Computed values

DFT-r2SCAN gives Ba3SSe2 (space group P-3m1) a volume of 35.4 Å³ per atom.
DFT-r2SCAN gives Zn2Si2PSb2As (space group P1) a volume of 23.7 Å³ per atom.